Computed values

MgMnGa$_{2}$O$_{6}$ [R3, no. 146] by r²SCAN+U and HSE06 → longitudinal piezoelectric e constant maximised over direction 0.62 C m⁻², largest longitudinal piezoelectric charge coefficient 2.9 pC/N, largest shear piezoelectric modulus d 5.3 pC/N, hydrostatic d coefficient magnitude 1.0 pC/N, highest longitudinal piezoelectric coefficient g 26.3 mV m/N, largest squared thickness coupling factor 1.0 %
ZnIr$_{2}$Se$_{4}$ [Fd$\bar{3}$m, no. 227], electrons as charge carriers by HSE06+SOC → peak τ-scaled power factor σS²/τ at room temperature 17 ×10¹⁰ W/(m K² s), peak τ-scaled power factor σS²/τ at 600 K 56 ×10¹⁰ W/(m K² s), peak τ-scaled power factor σS²/τ at 900 K 99 ×10¹⁰ W/(m K² s)
Zn$_{2}$OSe [I$\bar{4}$2d, no. 122], for T = 300 K by r2SCAN → phononic part of the thermal conductivity for heat flow along the crystallographic a axis 11 W/(m K), lattice thermal conductivity along the b axis 11 W/(m K), lattice thermal conductivity along the c axis 12 W/(m K)
magnesium zirconium trioxide [R3c, no. 161] by r2SCAN → position of the strongest Raman peak 220 cm⁻¹, integrated intensity of the strongest Raman line as a percentage of the total 14, Raman efficiency (strongest line) 51 ×10⁻⁹ per cm per sr, total Raman efficiency S$_{tot}$ 360 ×10⁻⁹ per cm per sr, average electronic contribution to the dielectric constant 4.02
molybdenum trichloride oxide [P2$_{1}$/c, no. 14] by r²SCAN+U+rVV10 → maximum phonon frequency 1057 cm⁻¹, maximum longitudinal phonon frequency at the Gamma point 1057 cm⁻¹, average phonon frequency 244 cm⁻¹, Θ$_{D}$ from the first moment of the phonon DOS 469 K, widest phononic band gap 629 cm⁻¹, ZPVE 45.5 meV/atom
ordered Mg$_{2}$Sn$_{0.5}$Ge$_{0.5}$ [R$\bar{3}$m, no. 166] by r²SCAN+SOC (remark: The undoped crystal's own electrons and holes change the coefficient by 10 μV/K or more up to 10¹⁹ per cm³ at 300 K, up to 10¹⁹ at 600 K and up to 10²⁰ at 900 K, and the second set's often at heavier doping and lower temperature too. Those values, of which some even have their sign reversed, hang on the gap, and on giving electrons and holes the same relaxation time. r2SCAN usually makes a gap too narrow. HSE06 gives these bands a gap of 0.13 eV) → intrinsic Seebeck coefficient at room temperature -51 uV/K, intrinsic Seebeck coefficient at 600 K -60 uV/K, intrinsic Seebeck coefficient at 900 K -71 uV/K
tungsten sulfide selenide [P$\bar{6}$m2, no. 187] by r²SCAN+rVV10 → maximum phonon frequency 429 cm⁻¹, average phonon frequency 236 cm⁻¹, Θ$_{D}$ from the first moment of the phonon DOS 452 K, widest phononic band gap 0 cm⁻¹, ZPVE 43.9 meV/atom, mass-specific isochoric heat capacity at 298 K 0.225 J g⁻¹ K⁻¹
CuTaS3 [Pnma], at 600 K by r2SCAN → median speed of the phonons responsible for heat conduction along the hardest heat-flow direction 1.6 km/s, median lifetime of phonons carrying heat along the worst-conducting direction 27 ps
AgVOF$_{4}$ [P2$_{1}$/c, no. 14] by HSE06 → electronic part of the relative permittivity (ε$_{el}$) 3.07, n 1.75, optical birefringence 0.066, normal-incidence reflectivity from ε$_{∞}$ 0.075, electronic part of the polarisability (α$_{el}$) 8.90 Å³ per formula unit
CeTi2O6 [C2/c], at 300 K by r2SCAN → 50% thermal conductivity accumulation frequency at 100 nm grain size 75 cm⁻¹, 90% thermal conductivity accumulation frequency at 100 nm grain size 310 cm⁻¹
orthorhombic ScAlSe₃ [No. 40], p-type transport by r²SCAN+SOC → thermopower S with 1e+18 carriers/cm³ at 900 K 616 uV/K, thermopower S with 1e+19 carriers/cm³ at 900 K 418 uV/K, thermopower S with 1e+20 carriers/cm³ at 900 K 226 uV/K, thermopower S with 1e+21 carriers/cm³ at 900 K 90 uV/K
Li$_{7}$TaO$_{6}$ [R3, no. 146], electrons as charge carriers by r²SCAN+SOC (remark: The electrons are so heavy that they may hop rather than move in bands, which the calculation assumes) → thermopower S with 1e+18 carriers/cm³ at 600 K -839 uV/K, thermopower S with 1e+19 carriers/cm³ at 600 K -641 uV/K, thermopower S with 1e+20 carriers/cm³ at 600 K -442 uV/K, thermopower S with 1e+21 carriers/cm³ at 600 K -241 uV/K